Computed values

Calculations on the band of the Si-O stretch of OH bonded to Si (mixed with the motion of the slab's own bonds; one mode per cell) at the reacting site before the step O-H* + O-SiCl3* → (O)2SiCl2* + HCl (earlier: SiCl4 binds at O-H and loses Cl as HCl) on amorphous SiO2 with 4.1 OH per nm² (1.5 nm² cell) with PBEsol (remark: one small patch, and a learned potential made the glass) yield a d_avg of the bonds involved in the stretching mode of 1.641 Å.